Ag3Cu3Sn2 in Pmm2, #25 / GGA-PBEsol / lattice constant a: 4.485 Å / lattice constant b: 5.804 Å / lattice constant c: 4.958 Å / density: 9.669 g/cm³ / mean distance to the nearest neighbour: 2.730 Å / shortest distance from Ag to its first shell of neighbours: 2.720 Å
Pt4Na7Sb in R3m, on the lattice of Pt4Bi7Sb / DFT-LDA / density of states within about 0.4 eV of the Fermi level: 0.317 states/eV per atom